compound & symmetry & case & method & remark & gallium-69 contact hyperfine constant [MHz] & anisotropic part (A∥ − a_iso)/2 of the ⁶⁹Ga hyperfine interaction [MHz] \\
\hline
wurtzite gallium mononitride & P63mc, hexagonal & Li-P pair (LiGa–PN), charge +1, spin 1/2, about C1 symmetry, nucleus: Ga with 4 N at 1.93 to 1.99 Å, 3.01 Å from the atom with the most spin & DD-PBE0 on HSE06 geometries & this charge is never the stable one; rough, as it's sensitive to the k-mesh; the isotropic part lacks core polarization & 24.0 & 2.09 \\
beta-gallium sesquioxide & - & Ca-Li pair (CaGa–LiGa), charge -2, spin 1/2, on the Ga site with 4 O at a mean 1.84 Å and the Ga site with 6 O at a mean 2.00 Å, about C1 symmetry, nucleus: Ga with 4 O at 1.78 to 1.89 Å, 3.01 Å from the atom with the most spin & DD-PBE0 on HSE06 geometries & the isotropic part lacks core polarization & -6.95 & 0.55 \\